Calculated properties

orthorhombic Ga2InAlO4F4 in Amm2 was studied in SevenNet-0 (machine-learned potential), where its formation energy per atom equals -2.28 eV/atom.

Within r²SCAN, tetragonal SnPd2Au in P4/mmm is found to have a formation energy per atom of -0.35 eV/atom.

CoTeI in Pmmn (at 3 GPa) was studied in r2SCAN+rVV10, where its N(E) within ~0.2 eV of EF equals 0.382 states/eV per atom.

Within PET-MAD-S 1.6 (machine-learned potential), orthorhombic ordered GaAs0.75Sb0.25 in Amm2 is found to have a formation energy per atom of -0.37 eV/atom.

Within PET-OMAD-S (machine-learned potential), tetragonal W2LaSi2C in P4/mmm is found to have a bulk elastic modulus of 171 GPa.

Within PET-OMat-S+D3(BJ) (machine-learned potential), CdI2-type HfS2 (under uniaxial strain of +0.75% in the [11-20] direction) is found to have a total energy per atom referenced to zero strain of 0.487 meV per atom and a stress along the uniaxial loading direction (positive for tension) of 0.953 GPa.

BaMg2Cu2 in I4/mmm (+1.5% uniaxial strain along [001], other dimensions held) was studied in SG4, where its N(E) within ~0.2 eV of EF equals 0.576 states/eV per atom, its total energy per atom referenced to zero strain equals 0.823 meV per atom and its stress along the uniaxial loading direction (positive for tension) equals 0.900 GPa.

Within LDA, tetragonal AgAcOSe in P4/nmm (+1% isotropic strain within the (110) plane) is found to have a volume of 20.1 Å^3/atom.

orthorhombic HgCaBaSb2 in Cmc2_1 was studied in r²SCAN, where its D_calc equals 6.208 g/cm^3, its mean distance to the closest neighbouring atom equals 3.070 Å, its unit-cell parameter a equals 4.735 Å, its b-axis length equals 18.77 Å, its length of lattice vector c equals 7.481 Å and its ⟨dNN⟩ (Hg site, 4-fold coordination) equals 2.932 Å.

cubic ZrHf3CN3 in Pm-3m was studied in OFR2, where its calculated energy gap equals 0.00 eV.

Within r²SCAN, CoAl in P6/mmm (remark: without LO-TO splitting) is found to have a highest phonon wavenumber at q = 0 (without LO–TO splitting) of 398 cm⁻¹.

Ba2GeO4 in Fddd was studied in AM05, where its calculated direct band gap equals 3.651 eV.